First-principles data

[PET-OMat-S (machine-learned potential)] ordered Al1.5Ga0.5NP (space group Cmm2): volume = 15.3 Å³/atom
[r²SCAN+D3(BJ)] AlB2N2P (space group P3m1): volume = 10.3 Å³/atom
[mBEEF] FrK4Br5 (space group Immm): volume = 40.1 Å³/atom
[DFT (r2SCAN)] ZrAu3 (space group P63/mmc): volume = 18.5 Å³/atom
[MACE-MPA-0 (machine-learned potential)] Co4Hf3Ga (space group Im-3m): volume = 14.7 Å³/atom
[DFT-PBEsol] Ti3Co2Cu (space group P4/mmm), biaxial ε_∥ = -1.5%, (001) plane: volume = 13.0 Å³/atom
[DFT-PBEsol] ordered In0.75Ga0.25P0.75As0.25 (space group Pmm2): volume = 24.6 Å³/atom
[DFT-PBEsol] Ru2CuAl (space group P4mm): volume = 12.9 Å³/atom
[DFT-PBEsol] MgLa2GeO6 (space group R-3), uniaxial strain ε = +3% along [11-20]: volume = 11.8 Å³/atom
[DFT (r2SCAN)] PbSn (space group Pmma): volume = 38.6 Å³/atom
[DFT (r2SCAN)] In2AlP2As (space group I-4m2), biaxial ε_∥ = -0.8%, (001) plane: volume = 24.5 Å³/atom
[DFT-PBEsol] LuF3 (space group Pm-3m), Pm-3m starting model: volume = 19.3 Å³/atom